Calculated properties

compound  space group  method  result
SrLaRh2N2  P-4m2  HSE12s  average DOS within approximately ±0.4 eV of the Fermi level 0.302 states/eV per atom
ordered CdS0.2Se0.8  I-4  PET-OMAD-S (machine-learned potential)  c44 21.24 GPa; Hill-averaged Poisson ratio 0.375; isotropic aggregate V_P 3.622 km s⁻¹; polycrystalline transverse sound velocity 1.621 km s⁻¹; Debye temperature derived from elastic moduli 180.5 K